First-principles data

r2SCAN+rVV10 gives cubic TiBaO₃ a theoretical density of 6.13 g cm⁻³, an energy above the convex hull of competing phases of 5 meV/atom and a crystal binding energy relative to isolated atoms of 6.62 eV/atom. In the lab, it shows a density of 6.017 g/cm³ (cubic, above 393 K).
r2SCAN+rVV10 predicts that Ca₇TeBr₁₂ (R3̄, No. 148) has a theoretical density of 3.36 g cm⁻³, an energy above the convex hull of competing phases of 28 meV/atom and a crystal binding energy relative to isolated atoms of 4.02 eV/atom.
r²SCAN predicts that CeMn4Al8 (I4/mmm) has a theoretical density of 4.65 g cm⁻³, an energy above the convex hull of competing phases of 2 meV/atom, a crystal binding energy relative to isolated atoms of 3.86 eV/atom and a density of states at the Fermi level of 0.47 per eV per atom.
r2SCAN+rVV10 predicts that Al₂Ca₅Sb₆ (Pbam, No. 55) has a theoretical density of 4.35 g cm⁻³, an energy above the convex hull of competing phases of -20 meV/atom and a crystal binding energy relative to isolated atoms of 3.66 eV/atom. As measured, it has a density of 4.31 g/cm³ (theoretical density from unit cell).
r²SCAN predicts that Ti8C4N3 (C2/m) has a theoretical density of 5.01 g cm⁻³, an energy above the convex hull of competing phases of 30 meV/atom, a crystal binding energy relative to isolated atoms of 6.87 eV/atom and a density of states at the Fermi level of 0.29 per eV per atom.
r2SCAN+rVV10 predicts that Pd₁₅TiLa₁₆Sb₃₂ (I4̄2m, No. 121) has a theoretical density of 7.86 g cm⁻³, an energy above the convex hull of competing phases of 13 meV/atom, a crystal binding energy relative to isolated atoms of 4.57 eV/atom and a density of states at the Fermi level of 0.56 per eV per atom.
r²SCAN predicts that ThNi2P2 (P4/nmm) has a theoretical density of 9.04 g cm⁻³, an energy above the convex hull of competing phases of 45 meV/atom, a crystal binding energy relative to isolated atoms of 5.47 eV/atom and a density of states at the Fermi level of 0.43 per eV per atom.
r2SCANh gives La11In8Ga12HfO48 (F222) (no spin) a theoretical density of 6.56 g cm⁻³.
r²SCAN predicts that AlS (R3m, No. 160) has a theoretical density of 2.16 g cm⁻³, an energy above the convex hull of competing phases of 18 meV/atom and a crystal binding energy relative to isolated atoms of 4.29 eV/atom.
r2SCAN+rVV10 predicts that RhSbTe (P2₁3, No. 198) has a theoretical density of 8.81 g cm⁻³, an energy above the convex hull of competing phases of -66 meV/atom and a crystal binding energy relative to isolated atoms of 4.24 eV/atom. As measured, RhSbTe (pyrite type) has a density of 8.96 g/cm³ (298 K, X-ray density).
r²SCAN gives PdCd (Pm-3m) a theoretical density of 10.72 g cm⁻³, an energy above the convex hull of competing phases of 8 meV/atom, a crystal binding energy relative to isolated atoms of 3.04 eV/atom and a density of states at the Fermi level of 0.36 per eV per atom.
r²SCAN predicts that Gd₃B₂O₉H₃ (Cc, No. 9) has a theoretical density of 6.30 g cm⁻³, an energy above the convex hull of competing phases of 19 meV/atom and a crystal binding energy relative to isolated atoms of 6.13 eV/atom.
r²SCAN predicts that Au₂BaKSb₂ (P3̄m1, No. 164) has a theoretical density of 7.05 g cm⁻³, an energy above the convex hull of competing phases of 12 meV/atom, a crystal binding energy relative to isolated atoms of 3.25 eV/atom and a density of states at the Fermi level of 0.22 per eV per atom.
r²SCAN predicts that BeSc28Zr4N32 (P-43m) (no spin) has a theoretical density of 4.65 g cm⁻³, a crystal binding energy relative to isolated atoms of 6.57 eV/atom and a density of states at the Fermi level of 0.133 per eV per atom.
r²SCAN predicts that InB₃O₆ (Ibam, No. 72) has a theoretical density of 4.37 g cm⁻³, an energy above the convex hull of competing phases of 91 meV/atom and a crystal binding energy relative to isolated atoms of 6.13 eV/atom.
r²SCAN gives Ti₂₆Hf₁₃C₂₆O (R3̄, No. 148) (no spin) a theoretical density of 7.58 g cm⁻³, a crystal binding energy relative to isolated atoms of 7.05 eV/atom and a density of states at the Fermi level of 0.454 per eV per atom.
r²SCAN predicts that FeHf₂Si₂ (C2/m, No. 12) has a theoretical density of 9.95 g cm⁻³, an energy above the convex hull of competing phases of 8 meV/atom, a crystal binding energy relative to isolated atoms of 6.09 eV/atom and a density of states at the Fermi level of 0.45 per eV per atom.
r2SCANh predicts that Pd₈MgCa₇Te₈O₄₈ (P3̄, No. 147) has a theoretical density of 5.39 g cm⁻³ and an energy above the convex hull of competing phases of 7 meV/atom.
r2SCAN+rVV10 gives InSmS₃ (Pmc2₁, No. 26) a theoretical density of 5.21 g cm⁻³ and an energy above the convex hull of competing phases of 22 meV/atom. Experimentally, InSmS3 (orthorhombic, Pbam) has a density of 5.04 g/cm³ (X-ray density).
r²SCAN gives Rh₃₁MnMg₃₂Si₃₂ (Cm, No. 8) a theoretical density of 5.55 g cm⁻³, an energy above the convex hull of competing phases of 4 meV/atom, a crystal binding energy relative to isolated atoms of 4.64 eV/atom and a density of states at the Fermi level of 0.37 per eV per atom.
r2SCAN+rVV10 predicts that AgCuHgGeTe4 (I-4) has a theoretical density of 6.64 g cm⁻³, an energy above the convex hull of competing phases of 8 meV/atom and a crystal binding energy relative to isolated atoms of 2.87 eV/atom.
PBE0 predicts that In₇LiSi₄F₂₄ (P4̄3m, No. 215) has a theoretical density of 3.73 g cm⁻³ and an energy above the convex hull of competing phases of 48 meV/atom.
r2SCAN+U gives Ca₃ZnV₄P₈O₃₂ (C2/m, No. 12) a theoretical density of 3.40 g cm⁻³ and an energy above the convex hull of competing phases of 17 meV/atom.
r²SCAN gives AlNi₅Fe₂ (I4/mmm, No. 139) a theoretical density of 8.11 g cm⁻³, an energy above the convex hull of competing phases of 23 meV/atom, a crystal binding energy relative to isolated atoms of 4.75 eV/atom and a density of states at the Fermi level of 0.60 per eV per atom.